At the optB88-vdW level, TaRu3RhAl3 (space group Amm2, No. 38) (remark: doubtful: it includes the strain energy of another functional's geometry) shows an energy of formation of -0.76 eV/atom.
According to DFT-HSE06, HfRuCoAl (space group F-43m, No. 216) (remark: doubtful: it includes the strain energy of another functional's geometry) has an energy of formation of -0.77 eV/atom.
According to vdW-DF3-opt2, CaBiSe3 (space group C2/m, No. 12) has an energy of formation of -0.85 eV/atom.
According to DFT-PBEsol, Al5P2AsN2 (space group I-4m2, No. 119) has an energy of formation of -0.68 eV/atom.
At the DFT-PBEsol level, KIrSe2 (space group R3m, No. 160) shows an energy of formation of -0.63 eV/atom.
According to SevenNet-l3i5 (machine-learned potential), AgMn2TlTe4 (space group I-42m) has an energy of formation of -0.14 eV/atom.
At the LAK level, ScTiAuGa (space group P4mm, No. 99) shows an energy of formation of -0.49 eV/atom.
According to rVV10, Zr2PtS2Se4 (space group P3m1, No. 156) has an energy of formation of -1.07 eV/atom.
At the DFT-PBEsol level, InAl5P6 (space group P3m1, No. 156) shows an energy of formation of -0.50 eV/atom.
At the r²SCAN+D4 level, Na2CdBr4 (space group Cmmm, No. 65) shows an energy of formation of -1.63 eV/atom.
At the RPA@r²SCAN level, TaCu (space group P-6m2, No. 187) shows an energy of formation of 0.27 eV/atom.
At the optPBE-vdW level, FrCdICl2 (space group P4/mmm) shows an energy of formation of -1.50 eV/atom.